Computed values

## triclinic Ge2SiCN4O2 (P1)
SevenNet-l3i5 (machine-learned potential) results
GH: 78.44 GPa
VRH Young's modulus: 188.9 GPa
highest Gamma-point phonon wavenumber of the calculated cell: 1012 1/cm
mixing enthalpy with respect to Cc GeSiN2O and Cc GeCN2O: 28.38 meV per atom

## orthorhombic CoZn4O5 (Immm)
MACE-MPA-0 (machine-learned potential) results
GH: 60.20 GPa
VRH Young's modulus: 161.4 GPa

## In2GaAlSe4S2 (P1)
PET-OMat-S (machine-learned potential) results
GH: 18.62 GPa
VRH Young's modulus: 50.83 GPa
highest Gamma-point phonon wavenumber of the calculated cell: 322.0 1/cm
mixing enthalpy with respect to R3 In2GaAlSe6 and R3 In2GaAlS6: 7.267 meV per atom
Poisson's ratio (Voigt–Reuss–Hill average): 0.365
longitudinal wave speed cL in a polycrystal: 4.137 km s⁻¹

## orthorhombic MoW2Sn6 (C222)
PET-OMAD-S (machine-learned potential) results
GH: 68.66 GPa
VRH Young's modulus: 177.3 GPa
highest Gamma-point phonon wavenumber of the calculated cell: 211.2 1/cm
mixing enthalpy with respect to P6222 MoSn2 and P6222 WSn2: -0.756 meV per atom
Poisson's ratio (Voigt–Reuss–Hill average): 0.291
longitudinal wave speed cL in a polycrystal: 4.532 km s⁻¹

## In6AlP5As2 (R3m)
PET-OMAD-S (machine-learned potential) results
GH: 30.06 GPa
VRH Young's modulus: 77.73 GPa
C11: 109.7 GPa
C12: 42.45 GPa
C13: 35.51 GPa
C33: 117.3 GPa

## Sn3S5Se (R3)
PET-OMat-S+D3(BJ) (machine-learned potential) results
GH: 16.23 GPa
VRH Young's modulus: 40.70 GPa
C11: 123.2 GPa
C12: 33.61 GPa
C13: 12.50 GPa
C33: 13.20 GPa

## tetragonal RuPt4 (I4/mmm)
PET-MAD-S 1.6 (machine-learned potential) results
GH: 70.17 GPa
VRH Young's modulus: 191.2 GPa
C11: 342.1 GPa
C12: 167.4 GPa
C13: 189.3 GPa
C33: 313.3 GPa

## orthorhombic Ir2Se3 (Pbcn)
PBEsol results
GH: 79.66 GPa
VRH Young's modulus: 206.2 GPa
Poisson's ratio (Voigt–Reuss–Hill average): 0.294

## orthorhombic ordered CdS0.4Se0.4Te0.2 (Imm2)
PBEsol results
GH: 15.92 GPa
VRH Young's modulus: 43.40 GPa
Poisson's ratio (Voigt–Reuss–Hill average): 0.363
longitudinal wave speed cL in a polycrystal: 3.688 km s⁻¹
transverse wave speed cT in a polycrystalline solid: 1.711 km s⁻¹

## rhombohedral Na3Ag2Cl5 (R-3m)
PET-MAD-S 1.6 (machine-learned potential) results
GH: 12.51 GPa
VRH Young's modulus: 33.49 GPa

## monoclinic ordered In0.8Al0.2P0.8Sb0.2 (Cm)
PBE results
GH: 30.08 GPa
VRH Young's modulus: 76.35 GPa

## hexagonal Ti4InC2Sb (P-6m2)
PET-MAD-S 1.6 (machine-learned potential) results
GH: 84.94 GPa
VRH Young's modulus: 208.3 GPa
C11: 236.5 GPa
C12: 76.54 GPa
C13: 62.91 GPa
C33: 264.4 GPa

## monoclinic In2Al5AsSb3P3 (Cm)
PET-MAD-S 1.6 (machine-learned potential) results
GH: 32.65 GPa
VRH Young's modulus: 82.97 GPa
highest Gamma-point phonon wavenumber of the calculated cell: 405.8 1/cm
mixing enthalpy with respect to P1 In2Al5AsSb6 and P1 In2Al5AsP6: 40.49 meV per atom
Poisson's ratio (Voigt–Reuss–Hill average): 0.271
Vickers hardness HV from an empirical formula: 4.931 GPa

## Ta4As3P (C2)
PET-OMAD-S (machine-learned potential) results
GH: 94.89 GPa
VRH Young's modulus: 243.3 GPa
highest Gamma-point phonon wavenumber of the calculated cell: 365.1 1/cm
mixing enthalpy with respect to I41md TaAs and I41md TaP: 9.367 meV per atom
Poisson's ratio (Voigt–Reuss–Hill average): 0.282
longitudinal wave speed cL in a polycrystal: 5.060 km s⁻¹

## monoclinic GeSi3C3Sn (Cm)
PET-OMat-S (machine-learned potential) results
GH: 92.28 GPa
VRH Young's modulus: 225.9 GPa
Poisson's ratio (Voigt–Reuss–Hill average): 0.224
Vickers hardness HV from an empirical formula: 13.93 GPa

## InScO3 (R3c)
r2SCAN results
GH: 76.14 GPa
VRH Young's modulus: 200.5 GPa
C11: 308.5 GPa
C12: 157.2 GPa
C13: 121.4 GPa
C33: 244.6 GPa

## monoclinic HfGeSi4N8 (Pm)
GFN1-xTB (tight binding) results
GH: 41.17 GPa
VRH Young's modulus: 111.3 GPa
highest Gamma-point phonon wavenumber of the calculated cell: 984.3 1/cm
Poisson's ratio (Voigt–Reuss–Hill average): 0.352
longitudinal wave speed cL in a polycrystal: 6.231 km s⁻¹
transverse wave speed cT in a polycrystalline solid: 2.981 km s⁻¹

## trigonal TiHfNbC3 (P3m1)
PET-OMAD-S (machine-learned potential) results
GH: 168.5 GPa
VRH Young's modulus: 413.9 GPa
C11: 468.4 GPa
C12: 135.9 GPa
C13: 157.9 GPa
C33: 443.7 GPa

## rhombohedral HgGaAlO4 (R3m)
PBEsol results
GH: 37.34 GPa
VRH Young's modulus: 104.4 GPa
C11: 223.4 GPa
C12: 149.2 GPa
C13: 129.3 GPa

## tetragonal Y2VPO8 (I-4m2)
PBEsol results
GH: 56.11 GPa
VRH Young's modulus: 148.6 GPa
highest Gamma-point phonon wavenumber of the calculated cell: 1005 1/cm
mixing enthalpy with respect to I41/amd YVO4 and I41/amd YPO4: 5.854 meV per atom
Poisson's ratio (Voigt–Reuss–Hill average): 0.324
longitudinal wave speed cL in a polycrystal: 7.100 km s⁻¹

## CdP2 (I4122)
r2SCAN results
GH: 28.55 GPa
VRH Young's modulus: 72.58 GPa
C11: 64.55 GPa
C12: 45.48 GPa
C13: 37.63 GPa
C33: 114.8 GPa

## rhombohedral WSiC2 (R3m)
PET-OMAD-S (machine-learned potential) results
GH: 82.80 GPa
VRH Young's modulus: 221.7 GPa
C11: 354.7 GPa
C12: 144.6 GPa
C13: 157.0 GPa
C33: 450.9 GPa

## orthorhombic ordered Sn0.5Ge0.5O2 (Cmmm)
LDA results
GH: 111.9 GPa
VRH Young's modulus: 289.0 GPa

## cubic ordered Si0.375Ge0.625 (P-43m)
PBEsol results
GH: 55.19 GPa
VRH Young's modulus: 133.9 GPa
Poisson's ratio (Voigt–Reuss–Hill average): 0.213
Vickers hardness HV from an empirical formula: 8.333 GPa
longitudinal wave speed cL in a polycrystal: 5.935 km s⁻¹
transverse wave speed cT in a polycrystalline solid: 3.583 km s⁻¹

## monoclinic ordered Sn0.3Ge0.7 (Cm)
GFN1-xTB (tight binding) results
GH: 26.07 GPa
VRH Young's modulus: 69.07 GPa

## HgGa2Te4 (I-42m)
PET-OMAD-S (machine-learned potential) results
GH: 13.07 GPa
VRH Young's modulus: 34.75 GPa
C11: 51.66 GPa
C12: 36.16 GPa
C13: 23.33 GPa
C33: 42.34 GPa

## rhombohedral ordered Cd0.2Zn0.8Se0.6Te0.4 (R3m)
PET-OMAD-S+D3(BJ) (machine-learned potential) results
GH: 20.92 GPa
VRH Young's modulus: 55.95 GPa
C11: 87.69 GPa
C12: 41.41 GPa
C13: 37.78 GPa
C33: 108.4 GPa

## hexagonal TaMoS4 (P-6m2)
PBE+D3(BJ) results
GH: 36.51 GPa
VRH Young's modulus: 91.15 GPa
C11: 212.3 GPa
C12: 61.64 GPa
C13: 8.49 GPa
C33: 66.78 GPa

## monoclinic Fe2CoNi2 (Cm)
MEAM (force field) results
GH: 71.42 GPa
VRH Young's modulus: 190.6 GPa
Poisson's ratio (Voigt–Reuss–Hill average): 0.334

## monoclinic Zr4Ti2NbMoSi8 (Cm)
PET-MAD-S 1.6 (machine-learned potential) results
GH: 96.74 GPa
VRH Young's modulus: 239.3 GPa
highest Gamma-point phonon wavenumber of the calculated cell: 464.4 1/cm
mixing enthalpy with respect to Pm Zr2TiMoSi4 and Pm Zr2TiNbSi4: -2.166 meV per atom

## orthorhombic Ba3Zr2SnO9 (Cmmm)
rigid-ion Morse (force field) results
GH: 99.75 GPa
VRH Young's modulus: 250.4 GPa
highest Gamma-point phonon wavenumber of the calculated cell: 855.4 1/cm

## monoclinic ordered ZnSe0.5Te0.5 (P2)
Stillinger-Weber (force field) results
remark: doubtful: it relaxed to a cell whose proportions differ from the given one's by over 8%
GH: 24.77 GPa
VRH Young's modulus: 68.24 GPa
Poisson's ratio (Voigt–Reuss–Hill average): 0.378
longitudinal wave speed cL in a polycrystal: 4.671 km s⁻¹
transverse wave speed cT in a polycrystalline solid: 2.072 km s⁻¹
Debye temperature (elastic): 240.4 K